Calculated properties

We ran HSE06 on r2SCAN geometries on an O atom (bonded to 1 Ga and 3 Zn at 1.84 to 2.03 Å) in InGaZnO4 in a low-density amorphous state at 5.24 g/cm³ (quenched structure 5, no defects) (remark: such values missed their lab check; a learned potential made the glass) and found that its ¹⁷O quadrupole coupling C_Q (eQV_zz/h) is 2.38 MHz.